Simulation summary

HSEsol gives Y4SnC2Bi [P-6m2] a density of states within about 0.4 eV of the Fermi energy of 0.259 states/eV per atom.
GFN1-xTB (tight binding) gives NbMoS2Se2 [P-1] a density of states within about 0.4 eV of the Fermi energy of 0.672 states/eV per atom.